crystal  space group  theory  birefringence Δn  refr. index
CsLu(CO3)2  P-4m2  HSE06, of the electrons alone, at long wavelengths  0.005  1.488
GeICl  Pnma  r2SCAN, of the electrons alone, at long wavelengths  0.578  2.355
Rb2PtSe2  Immm  r2SCAN, of the electrons alone, at long wavelengths  0.883  2.328
sodium trifluoroberyllate  P212121  r2SCAN, of the electrons alone, at long wavelengths  0.008  1.339